First-principles data

According to r2SCAN, silicon at the coherent heterophase boundary joining the (111) plane of iridium to the (0001) plane of ruthenium (one solute atom per 0.77 nm², matched at 1:1 surface cells, rotated by 0°, Ru strained by 0.5% and 0.5%) (remark: not checked against measurements; an idealized interface, with no sites tried inside the Ru; the conductor would break within itself first) has a ΔE_seg at the Ru fracture surface, referenced to the substitutional solute in bulk Ir (< 0 favors segregation) of -0.64 eV.